{"compound": "monoclinic Ti4Ni3Cu", "space_group": "P2, #3", "method": "DFT (r2SCAN)", "average QTAIM charge of Ti [e]": 1.28, "average QTAIM charge of Ni [e]": -1.33, "average QTAIM charge of Cu [e]": -1.12}
{"compound": "Mg2GaSi", "space_group": "P21/m", "method": "DFT (r2SCAN)", "average QTAIM charge of Mg [e]": 1.57, "average QTAIM charge of Ga [e]": -1.33, "average QTAIM charge of Si [e]": -1.82}
{"compound": "tetragonal Ta4CoNi", "space_group": "P4/mcc, #124", "method": "DFT (r2SCAN)", "average QTAIM charge of Ta [e]": 0.64, "average QTAIM charge of Co [e]": -1.32, "average QTAIM charge of Ni [e]": -1.26}
{"compound": "monoclinic PtSnSe4", "space_group": "C2/m, #12", "method": "r2SCAN+rVV10", "average QTAIM charge of Pt [e]": 0.19, "average QTAIM charge of Sn [e]": 1.34, "average QTAIM charge of Se [e]": -0.38}
{"compound": "orthorhombic perovskite NdTiO3", "method": "r2SCAN+U", "average QTAIM charge of Nd [e]": 2.18, "average QTAIM charge of Ti [e]": 2.04, "average QTAIM charge of O [e]": -1.41}
{"compound": "tetragonal Mg2NiIr", "space_group": "P4/mmm, #123", "method": "DFT (r2SCAN)", "average QTAIM charge of Mg [e]": 1.59, "average QTAIM charge of Ni [e]": -0.97, "average QTAIM charge of Ir [e]": -2.22}
{"compound": "monoclinic Zr3NiPd3As4", "space_group": "Pm, #6", "method": "DFT (r2SCAN)", "average QTAIM charge of Zr [e]": 1.67, "average QTAIM charge of Ni [e]": -0.16, "average QTAIM charge of Pd [e]": -0.47, "average QTAIM charge of As [e]": -0.86}
{"compound": "monoclinic C4H6HgN8S2", "space_group": "P21/c, #14", "method": "r2SCAN+rVV10", "average QTAIM charge of Hg [e]": 0.73, "average QTAIM charge of C [e]": 0.58, "average QTAIM charge of N [e]": -0.44, "average QTAIM charge of H [e]": 0.09, "average QTAIM charge of S [e]": -0.03}
{"compound": "rhombohedral Ni3Zn3Ge", "space_group": "R-3m, #166", "method": "DFT (r2SCAN)", "average QTAIM charge of Ni [e]": -0.26, "average QTAIM charge of Zn [e]": 0.27, "average QTAIM charge of Ge [e]": -0.03}
{"compound": "rhombohedral Y8IrGe3Te4", "space_group": "R-3m, #166", "method": "r2SCAN+rVV10", "average QTAIM charge of Y [e]": 1.74, "average QTAIM charge of Ir [e]": -2.17, "average QTAIM charge of Ge [e]": -2.07, "average QTAIM charge of Te [e]": -1.38}
{"compound": "tetragonal Ca2NiZn4Ga3", "space_group": "P-4m2, #115", "method": "DFT (r2SCAN)", "average QTAIM charge of Ca [e]": 1.40, "average QTAIM charge of Ni [e]": -0.43, "average QTAIM charge of Zn [e]": -0.26, "average QTAIM charge of Ga [e]": -0.45}
{"compound": "tetragonal ScMgRuPd", "space_group": "P4mm, #99", "method": "DFT (r2SCAN)", "average QTAIM charge of Sc [e]": 1.51, "average QTAIM charge of Mg [e]": 1.57, "average QTAIM charge of Ru [e]": -1.70, "average QTAIM charge of Pd [e]": -1.38}
{"compound": "monoclinic RbHg3Br7", "space_group": "C2/m, #12", "method": "r2SCAN+rVV10", "average QTAIM charge of Rb [e]": 0.87, "average QTAIM charge of Hg [e]": 0.72, "average QTAIM charge of Br [e]": -0.43}
{"compound": "trigonal Y3Zn2Al", "space_group": "P-3m1, #164", "method": "DFT (r2SCAN)", "average QTAIM charge of Y [e]": 1.44, "average QTAIM charge of Zn [e]": -1.35, "average QTAIM charge of Al [e]": -1.63}
{"compound": "orthorhombic Rb2MgSiS4", "space_group": "Fddd, #70", "method": "r2SCAN+rVV10", "average QTAIM charge of Rb [e]": 0.85, "average QTAIM charge of Mg [e]": 1.66, "average QTAIM charge of Si [e]": 2.67, "average QTAIM charge of S [e]": -1.51}
{"compound": "SrMgIn2Ga", "space_group": "I-4m2", "method": "DFT (r2SCAN)", "average QTAIM charge of Sr [e]": 1.38, "average QTAIM charge of Mg [e]": 1.43, "average QTAIM charge of In [e]": -1.14, "average QTAIM charge of Ga [e]": -0.53}
{"compound": "monoclinic LiTl3Cl6", "space_group": "P21/c, #14", "method": "r2SCAN+rVV10", "average QTAIM charge of Li [e]": 0.92, "average QTAIM charge of Tl [e]": 0.99, "average QTAIM charge of Cl [e]": -0.65}
{"compound": "NiRhSn2", "space_group": "P-3m1", "method": "DFT (r2SCAN)", "average QTAIM charge of Ni [e]": -0.37, "average QTAIM charge of Rh [e]": -0.76, "average QTAIM charge of Sn [e]": 0.56}
{"compound": "cubic Pt3In7", "space_group": "Im-3m, #229", "method": "DFT (r2SCAN)", "average QTAIM charge of Pt [e]": -1.26, "average QTAIM charge of In [e]": 0.54}
{"compound": "orthorhombic Cs2KInCl5", "space_group": "Cmc21, #36", "method": "r2SCAN+rVV10", "average QTAIM charge of Cs [e]": 0.86, "average QTAIM charge of K [e]": 0.86, "average QTAIM charge of In [e]": 1.23, "average QTAIM charge of Cl [e]": -0.76}
{"compound": "monoclinic Cu(BF4)2", "space_group": "C2/m, #12", "method": "r2SCAN+U+rVV10", "average QTAIM charge of Cu [e]": 1.48, "average QTAIM charge of B [e]": 2.51, "average QTAIM charge of F [e]": -0.81}
{"compound": "orthorhombic Sr2LaGaO5", "space_group": "Fmmm, #69", "method": "DFT (r2SCAN)", "average QTAIM charge of Sr [e]": 1.60, "average QTAIM charge of La [e]": 2.08, "average QTAIM charge of Ga [e]": 1.82, "average QTAIM charge of O [e]": -1.42}
{"compound": "rhombohedral AgTiS2", "space_group": "R-3m, #166", "method": "DFT (r2SCAN)", "average QTAIM charge of Ag [e]": 0.31, "average QTAIM charge of Ti [e]": 1.75, "average QTAIM charge of S [e]": -1.03}
{"compound": "orthorhombic Rh2HfSi", "space_group": "Cmcm, #63", "method": "DFT (r2SCAN)", "average QTAIM charge of Rh [e]": -1.07, "average QTAIM charge of Hf [e]": 1.79, "average QTAIM charge of Si [e]": 0.36}